First-principles data

alpha-cristobalite SiO2 (101) surface, single silanol coverage 4.9 /nm², reaction O-H* + MnCp2 → O-Mn(C5H5)* + CpH (first ligand exchange), A = 1.63 nm² per surface cell
functional: rev-vdW-DF2//r2SCAN+rVV10
remark: not checked against measurements
E_ads of the unreacted molecule (negative = bound): -1.80 eV
reaction energy after desorption of the gaseous product, relative to the separated reactants: -0.34 eV
energy of the separated products relative to the separated reactants, at the best site found: -0.53 eV
energy change from separated reactants to products still adsorbed on the surface: -0.91 eV
energy required to desorb the gaseous product: 0.58 eV